HfTa3Ga2N2 (P3m1) was studied in r2SCAN meta-GGA, where its density equals 13.17 g/cm³, its mean distance to the nearest neighbour equals 2.349 Å, its lattice constant a equals 3.011 Å, its lattice constant c equals 14.28 Å and its mean distance from the Ta site to its 3 nearest neighbours equals 2.198 Å.
Within r2SCAN+D3(BJ), KInGe2O6 (C2/c) is found to have a mean electronic relative permittivity of 3.281 and a long-wavelength refractive index (mean over directions) of 1.811.